First-principles data

With MACE-MPA-0 (machine-learned potential), we obtain for Sr₂TaNb₄CO₈ (No. 74) (close pair) a defect–defect interaction energy (negative if attractive) of 0.754 eV. Calculations on Ti₃W₃Al₂C₄ (No. 156) with r2SCAN meta-GGA yield an electronic density of states near the Fermi level (within about 0.4 eV) of 0.441 states/eV per atom. Calculations on Hf substituting for Sc in Sc3RuAl3Sn2 (P-62m) (1 in 9) with HISS+SOC yield an electronic density of states near the Fermi level (within about 0.4 eV) of 0.188 states/eV per atom. Calculations on a Zr₃RhNi₂Ga₃(10-10) slab (No. 189) (17.9 Å film) with DFT (PBEsol) yield a calculated band-gap energy of 0.00 eV. With TM, we obtain for Pd₅Pt₇Al₄ (No. 38) an electronic density of states near the Fermi level (within about 0.4 eV) of 0.577 states/eV per atom and an E_mix (ref. Pt₃Al and Pd₃Al, both P4/mbm) of -5.112 meV per atom. With HSE06 hybrid DFT, we obtain for ordered Mg₀.₅Cd₀.₅S (No. 156) a calculated maximum gap around the Fermi energy of 2.913 eV and a calculated electronic gap between occupied and empty levels of 2.913 eV. With HSE06 hybrid DFT, we obtain for aluminum incorporated on the silicon sublattice in ErCo₂Si₂ (No. 139) (25% Al) an electronic density of states near the Fermi level (within about 0.4 eV) of 0.257 states/eV per atom, a spin polarization near the Fermi level of -0.73 %, a net magnetic moment of the simulation cell (spin only) of 6.038 μ_B and a maximum local spin moment of 3.029 μ_B. Calculations on carbon incorporated on the nickel sublattice in NiAl₂O₄ (nickel aluminate) (No. 141) (1 in 4) with r2SCAN meta-GGA yield a spin polarization near the Fermi level of -77.11 %, a net magnetic moment of the simulation cell (spin only) of 5.999 μ_B and a maximum local spin moment of 1.727 μ_B.